Calculated properties

| Compound | Space group | Case | Functional | Remark | Average DOS within approximately ±0.4 eV of the Fermi level [states/eV per atom] |
|---|---|---|---|---|---|
| gamma′-Ni3Al | Pm-3m | Pb substituting for Ni, 8.33% Pb | SCAN+rVV10 | doubtful: the average over energy may be far from the value at the Fermi level itself, and can even change the other way | 0.629 |
| NbYAsO | P4/nmm, No. 129 | neutral As vacancy, 32-atom cell | GGA-PBEsol | - | 0.374 |